[DFT (PBEsol)] In2GaAlO6 (space group R3): minimum optical phonon frequency ω_min at the Γ point (imaginary modes negative) = 138.1 cm⁻¹
[DFT (PBE)] Au2 Cd3 Ni3 (space group Pmmm): minimum optical phonon frequency ω_min at the Γ point (imaginary modes negative) = 56.28 cm⁻¹
[EAM (force field)] Ag1 Al1 (space group Pmmn) (remark: doubtful: it relaxed to a cell whose proportions differ from the given one's by over 8%): minimum optical phonon frequency ω_min at the Γ point (imaginary modes negative) = 88.83 cm⁻¹
[DFT (PBE)] Ge2STe (space group Pm), +1.6% biaxial strain in the (001) plane: minimum optical phonon frequency ω_min at the Γ point (imaginary modes negative) = 55.38 cm⁻¹
[MACE-MPA-0 (machine-learned potential)] Ba1 Ca1 Cu2 Se4 (space group P4/mmm): minimum optical phonon frequency ω_min at the Γ point (imaginary modes negative) = 28.74 cm⁻¹
[DFT (PBEsol)] O1 Pb1, isolated sheet, in-plane εxx = εyy = +1%: minimum optical phonon frequency ω_min at the Γ point (imaginary modes negative) = 78.77 cm⁻¹
[DFT-LDA] Co1 Mo2 Pd1 Si2 (space group R3̄m): minimum optical phonon frequency ω_min at the Γ point (imaginary modes negative) = 128.5 cm⁻¹
[PET-MAD-S 1.6 (machine-learned potential)] Si (space group C2/m), uniaxial ε_[100] = +3.6%, ε⊥ = 0: minimum optical phonon frequency ω_min at the Γ point (imaginary modes negative) = 125.7 cm⁻¹
[PET-MAD-S 1.6 (machine-learned potential)] Pb4S3Se (space group R-3m), -2.4% uniaxial strain along [0001]: minimum optical phonon frequency ω_min at the Γ point (imaginary modes negative) = 34.70 cm⁻¹
[DFT (PBE)] Ag1 Ga1 Si1 (space group F4̄3m): minimum optical phonon frequency ω_min at the Γ point (imaginary modes negative) = 103.8 cm⁻¹
[SevenNet-l3i5 (machine-learned potential)] CdCuAl4O8 (space group F-43m): minimum optical phonon frequency ω_min at the Γ point (imaginary modes negative) = 136.5 cm⁻¹
[revPBE] TiNiSi (space group F-43m): minimum optical phonon frequency ω_min at the Γ point (imaginary modes negative) = 290.1 cm⁻¹